First-principles data

According to r2SCAN+rVV10, Mg3Sc6Hf2Te16 [C2/m] has a formation energy of a surface Te vacancy of 3.04 eV.

According to r2SCAN+rVV10, Y2MgTe4 [R-3m] (element: Te) has a formation energy of a surface Te vacancy of 3.68 eV.

According to r2SCAN+D4, diholmium tritelluride [C2/m] (element: Te) has a formation energy of a surface Te vacancy of 3.44 eV.

According to r2SCAN+D4, AlSiTe [R-3m] (element: Te) has a formation energy of a surface Te vacancy of 3.12 eV.

According to r2SCAN+rVV10, MgSc2HfTe6 [I4_1/amd] has a formation energy of a surface Te vacancy of 2.88 eV.

According to r2SCAN+D4, lutetium sesquitelluride [R-3m] (element: Te) has a formation energy of a surface Te vacancy of 3.86 eV.

At the r2SCAN+rVV10 level, hexagonal molybdenum(IV) telluride (element: Te) shows a formation energy of a surface Te vacancy of 1.88 eV.